[r2SCAN] tetragonal (P42/nmc) ZrO2 with Al on 6.25% of the cation sites and compensating vacancies on 1.56% of the O sites, with the dopants filling adjacent cation planes in turn, normal to the polar phase's b axis, stress-free, Zr30Al2O63 cell (remark: not checked against measurements): shortest pseudocubic lattice parameter = 5.081 Å, intermediate edge length of the pseudocubic cell = 5.085 Å, longest pseudocubic lattice constant = 5.159 Å
[r²SCAN+rVV10] freestanding (001)-oriented ZrO₂ thin film 6 cation layers thick, cut from the ferroelectric orthorhombic Pca2_1 phase, polar axis along c, clean surfaces, labeled by the as-cut polarization (remark: not checked against measurements; the film left that phase as it relaxed, and what it became depends on the search): mean metal–ligand bond distance ⟨d⟩ in metal layer 1 numbered from the positive polar face = 2.050 Å, mean metal–ligand bond distance ⟨d⟩ in metal layer 2 numbered from the positive polar face = 2.104 Å, mean metal–ligand bond distance ⟨d⟩ in metal layer 3 numbered from the positive polar face = 2.119 Å, mean metal–ligand bond distance ⟨d⟩ in metal layer 4 numbered from the positive polar face = 2.125 Å, mean metal–ligand bond distance ⟨d⟩ in metal layer 5 numbered from the positive polar face = 2.110 Å, mean metal–ligand bond distance ⟨d⟩ in metal layer 6 numbered from the positive polar face = 2.051 Å
[r²SCAN ΔSCF on r²SCAN+rVV10 geometries] amorphous HfO₂ with 6.7 F atoms/nm², surface Hf atom (bonded to 5 O and F, and to N of the adsorbate; 3.3 Å below the adsorbate-free surface's top heavy atom) beside intact adsorbed SiMe3(NMe2), surface coverage 0.84 nm⁻² (remark: its lab check passed, but had no case like this; one small patch, and a learned potential made the glass; the surface is metastable, as it has a lower form; its calibration, in a metal, may not carry over; less sure for a transition metal in a compound): BE(Hf 4f7/2) relative to E_vac of the surface prior to adsorption (single-line experimental calibration) = 22.53 eV
[r2SCAN] amorphous mixed oxide of indium, gallium and zinc in the atomic proportions 1:2:1, O atom (bonded to 2 In and 1 Ga; 3.03 Å from the defect) at interstitial H (charge +1; as a hydroxyl; nearest metals Ga at 2.5 Å, In at 2.7 Å, Zn at 2.7 Å, In at 2.9 Å and Ga at 2.9 Å) (remark: such values missed their lab check; a learned potential made the glass): nuclear quadrupole coupling constant C_Q of ¹⁷O = 3.68 MHz, electric-field-gradient (EFG) asymmetry η = 0.22
[HSE06-D3(BJ)//r²SCAN+rVV10] periodic bulk crystal of ZrO₂ (P21/c), etch reaction ZrO2(s) + 4 HCOOH(g) → Zr(HCOO)4(g) + 2 H2O(g) (remark: only r2SCAN+rVV10 has a lab check's verdict): ΔE_overall per atom removed = 1.06 eV
[LC-ωPBE-D3(BJ)/SMD//B3LYP-D4] the aqueous cleavage of the Si-Si bond of Si(OSiH3)(SiH3)(OH)-SiH3 (a cluster model of silicon with oxygen) by HF2⁻, 3 further explicit waters, etchant at 1 mol/L, associative path (remark: this method missed its lab check): relative Gibbs energy of the pre-reactive complex (25 °C, separated reactants as zero) = 25.5 kJ mol⁻¹, free energy of TS1 with respect to the isolated reactants at 25 °C (Si–F formation with 2 H transfers) = 44.5 kJ mol⁻¹, Gibbs free energy of the first intermediate (adduct) relative to the separated reactants at 25 °C = 41.1 kJ mol⁻¹, Gibbs free energy of TS2 (Si–Si bond cleavage) relative to the separated reactants at 25 °C = 71.7 kJ mol⁻¹, ΔG(IM2) relative to isolated reactants (bond cleaved, new group on central atom, T = 25 °C) = 57.0 kJ mol⁻¹, Gibbs energy ΔG of transition state 3 (hydrogen transfer step) with respect to infinitely separated reactants at 25 °C = 57.8 kJ mol⁻¹
[transition-state theory on RPBE//r²SCAN+rVV10] low-cristobalite SiO₂(101) carrying 4.9 single (Q³) SiOH groups per 100 Å², reaction O-AlMe2* + NH2 → O-AlMe(CH2)* + NH3 (hydrogen abstraction by a radical; following O-H* + AlMe3 → O-AlMe2* + CH4; the grafted Al is bonded to one O and one OH of the surface), slab area 1.63 nm² per cell (remark: not checked against measurements; depends by tenths of an eV on whether the radical is hydrogen-bonded; depends on whether the radical takes a hydrogen bond): log10 of the reaction rate per free site (s⁻¹) from the gas phase at 1 Torr and 100 °C = 2.6, log10 of the reaction rate per free site (s⁻¹) from the gas phase at 1 Torr and 200 °C = 2.5, log10 of the reaction rate per free site (s⁻¹) from the gas phase at 1 Torr and 300 °C = 2.6, log10 of the reaction rate per free site (s⁻¹) from the gas phase at 1 Torr and 400 °C = 2.6
[HSE06-D3(BJ)//r²SCAN+rVV10] clean AlAs (110) facet, reaction Mg (adatom) + Al (top layer) → Mg (top layer) + Al (adatom) (an adatom's exchange into the top layer), periodic surface cell, 1.36 nm² (remark: not checked against measurements; its electronic state is in doubt): activation energy = 1.69 eV, Ea,rev = 1.14 eV
[optB88-vdW//rev-vdW-DF2] *SiCl(CH₃)₃ → *Si(CH₃)₃ + *Cl over Ni(111) (remark: not checked against measurements): reaction energy at infinite separation of the adsorbed species = -0.62 eV
[r²SCAN with a full core hole] amorphous ternary oxide containing indium and zinc in a mole ratio of 1 to 1, O atom (neighbours Zn at 1.90 Å (which has 4 O), Zn at 2.04 Å (4 O), In at 2.11 Å (6 O), In at 2.21 Å (6 O)), sample 1, generated by quenching, no defect introduced, smeared by 1 eV, energy axis anchored to the peak position measured for ZnO (remark: not checked against measurements; a learned potential made the glass): peak absorption cross section at the oxygen K edge (1st peak out of 2) = 0.80 Mb, cross section at the 2nd of 2 maxima in the O K-edge NEXAFS = 0.94 Mb
[RPBE//PBE0-D3(BJ)] gas-phase reaction CH2CHOH → C2H2 + H2O (remark: not checked against measurements): molar reaction enthalpy at 298 K = 118.8 kJ mol⁻¹
[HSE06 on r²SCAN geometries] amorphous InGaZnO4, O atom (bonded to 3 In; 2.67 Å from the defect) at an O vacancy holding one H (charge +1; as H on metal; the missing O was bonded to 1 In, 1 Ga and 2 Zn; nearest metals Ga at 2.0 Å, Zn at 2.2 Å, Zn at 2.4 Å, In at 3.0 Å and Ga at 3.1 Å) (remark: such values missed their lab check; a learned potential made the glass): nuclear quadrupole coupling constant C_Q of ¹⁷O = 5.19 MHz
[transition-state theory on optB88-vdW//r²SCAN+rVV10] clean (100)-oriented TiN surface, benzenethiol adsorbed, 1.16 nm² supercell, gas pressure 10 Pa (remark: not checked against measurements): log10(θ) at adsorption-desorption equilibrium for the intact molecule, 250 °C, reactions ignored = -2.6
[r²SCAN-D4//ωB97X-D3(BJ)] electron-impact cracking of SiCl₃(NiPr₂) gas to SiCl₂(NiPr₂)⁺ + Cl + 2e⁻ (remark: not checked against measurements): Eth (thermochemical, 0 K) = 11.08 eV
[RPBE//r²SCAN+rVV10] bare C54-TiSi2(001), etch step HCl(g) → Cl (on 1 Ti) + H (on 1 Si and 1 Ti) (HCl breaking its H-Cl bond), 1.57 nm² cell (remark: not checked against measurements; the surface is metastable, as it has a lower form): reaction barrier with respect to the adsorbed reactant = 0.01 eV, ΔETS (relative to the separated reactants) = -0.09 eV, reverse reaction barrier = 1.35 eV
[a mean-field microkinetic model on rev-vdW-DF2 (worse than guessing on published processes)] MoH2(EtCp)2/N₂O thermal ALD process for Mo on Mo(110), doses: 10 Pa for 2 s then 100 Pa for 10 s, with 5 s purges (remark: this model missed its lab check; the precursor already loosens a ligand as it lands; the model has no sink for the precursor's carbon, so any that stays limits growth; saturation is unsure, as dense layers rebuild the surface; no growth of Mo, with solid MoO2 favoured; that may be false, as this functional puts deposition too far uphill): net Mo gain per ALD cycle at a substrate temperature of 100 °C = 0.00 atoms/nm², net Mo gain per ALD cycle at a substrate temperature of 200 °C = 0.00 atoms/nm², net Mo gain per ALD cycle at a substrate temperature of 300 °C = 0.00 atoms/nm²